With HISS, we obtain for interstitial H near the interface of amorphous Al2O3 on bixbyite In2O3(001) (7.3 Å into the bixbyite In2O3 from interface 1, bonded to 1 O at charge +1, bonded to 2 In at charge -1) (remark: one site in one model; shallow levels aren't counted; its depth differs with its charge) an energetically favoured charge state throughout the energy gap of In2O3 in the bixbyite structure of 1 e.